[LAK on r2SCAN geometries] MgZnO2:Sn (Pmc2₁, No. 26) with Sn substituting for 3.12% of the Mg (6.6×10²⁰ cm⁻³), ordered alloy, periodically repeated neutral dopants, lattice constants fixed at the undoped r2SCAN values, no SOC (remark: not checked against measurements): calculated mean energy of the Sn s level in the gap (above the valence band edge) = 1.63 eV, calculated bottom of the Sn s level in the gap (above the valence band edge) = 1.54 eV, calculated top of the Sn s level in the gap (above the valence band edge) = 1.65 eV, filling of the Sn s level in the gap = 100 %, share on Sn of the Sn s level in the gap = 30 %